Simulation summary

Crystal  Space group  Method  Result
ZrTcSb  F-43m  DFT-r2SCAN  density 7.99 g/cm³; energy above competing phases 308 meV/atom; cohesive energy 5.07 eV/atom; states at Fermi level 1.54 per eV per atom
Mg2HgTe3  Imm2  r²SCAN+rVV10 with independent particles and r²SCAN+rVV10's gap  electronic permittivity by independent particles 7.05; spread of the onset of absorption between polarisations 0.09 eV
hexagonal Zr₂Rh  P6₂22, no. 180  PBEsol, from the Fermi surface  mean plasma frequency 1.77 eV
NaBaSb  P-62m  r²SCAN+rVV10  formation energy -1.07 eV per atom